DFT results

Q: What does HSE06 (partly with r2SCAN force constants) + T-matrix and Boltzmann transport give for Cr on Zn's site in ZnInGaO4 (R3m) (ordered model, charge +2, 2 unpaired electrons, no free-carrier scattering, 1e20 defects/cm³) (remark: the same calculation in r2SCAN missed its lab check on dopants that give free carriers; the defect's scattering is probably a little low; leaves out scattering by the defect's spin or reorientation; the real, disordered material conducts heat much less well)?
A: The mode-averaged phonon-defect scattering rate at ν = 0.5 THz is 0.028 ns⁻¹, the mode-averaged phonon-defect scattering rate at ν = 1 THz is 0.49 ns⁻¹, the mode-averaged phonon-defect scattering rate at ν = 1.5 THz is 3.3 ns⁻¹, the mode-averaged phonon-defect scattering rate at ν = 2 THz is 23 ns⁻¹, the mode-averaged phonon-defect scattering rate at ν = 3 THz is 56 ns⁻¹ and the mode-averaged phonon-defect scattering rate at ν = 4 THz is 59 ns⁻¹.